Calculated properties

PET-OMat-S (machine-learned potential) gives Be5Se2Te3 (space group I-4m2) (under 3 GPa pressure) a Tr(κL)/3 at room temperature of 42.29 W m⁻¹ K⁻¹, a lattice thermal conductivity perpendicular to the c axis at room temperature of 50.17 W m⁻¹ K⁻¹ and an average κL at room temperature (isotopically pure) of 59.66 W m⁻¹ K⁻¹.
PET-OMat-S (machine-learned potential) predicts that 2H-YCuO2 (space group P6_3/mmc) has a Tr(κL)/3 at room temperature of 16.92 W m⁻¹ K⁻¹, a lattice thermal conductivity perpendicular to the c axis at room temperature of 14.56 W m⁻¹ K⁻¹, a κL along the c axis at room temperature of 21.64 W m⁻¹ K⁻¹ and an average κL at room temperature (isotopically pure) of 17.03 W m⁻¹ K⁻¹.
Experiment gives GaP0.5As0.5 (alloy, F-43m) a thermal conductivity of 0.14 W/(cm K) (polycrystal, 273 K, Te-, Se- or Si-doped, n = 2-4e18 cm-3). PET-OMat-S (machine-learned potential) predicts that Ga2PAs (space group R-3m) has a Tr(κL)/3 at room temperature of 21.52 W m⁻¹ K⁻¹, a lattice thermal conductivity perpendicular to the c axis at room temperature of 22.54 W m⁻¹ K⁻¹, a κL along the c axis at room temperature of 19.47 W m⁻¹ K⁻¹ and an average κL at room temperature (isotopically pure) of 21.99 W m⁻¹ K⁻¹.
GGA-PBEsol gives Na2BrCl (space group P4/mmm) (1 + 1 superlattice) a Tr(κL)/3 at room temperature of 2.289 W m⁻¹ K⁻¹, a lattice thermal conductivity perpendicular to the c axis at room temperature of 2.419 W m⁻¹ K⁻¹, a κL along the c axis at room temperature of 2.029 W m⁻¹ K⁻¹ and an average κL at room temperature (isotopically pure) of 2.299 W m⁻¹ K⁻¹.
PET-MAD-S 1.6+D3(BJ) (machine-learned potential) predicts that Na2O (space group Fm-3m) has a Tr(κL)/3 at room temperature of 11.20 W m⁻¹ K⁻¹ and an average κL at room temperature (isotopically pure) of 11.21 W m⁻¹ K⁻¹.
PET-OMat-S (machine-learned potential) gives GaAl4N5 (space group Immm) (uniaxial strain ∥ [010]: +1.5%) a Tr(κL)/3 at room temperature of 19.36 W m⁻¹ K⁻¹ and an average κL at room temperature (isotopically pure) of 19.44 W m⁻¹ K⁻¹.
r²SCAN gives Mg4ZnO5 (space group I4/mmm) (at 6 GPa) a Tr(κL)/3 at room temperature of 29.52 W m⁻¹ K⁻¹, a lattice thermal conductivity perpendicular to the c axis at room temperature of 33.39 W m⁻¹ K⁻¹ and an average κL at room temperature (isotopically pure) of 31.39 W m⁻¹ K⁻¹.
In the lab, C (Fd-3m) shows a thermal conductivity of 2000 W/(m K) (diamond). GGA-PBEsol predicts that carbon (space group Fd-3m) has a Tr(κL)/3 at room temperature of 2356 W m⁻¹ K⁻¹ and an average κL at room temperature (isotopically pure) of 3244 W m⁻¹ K⁻¹.